DFT results

[LDA] Ba2ZrGeO6 in Amm2, on the lattice of Pb2ZrGeO6: calculated energy gap = 2.52 eV
[HSE06@PBE] KNCO in R3m: calculated energy gap = 5.80 eV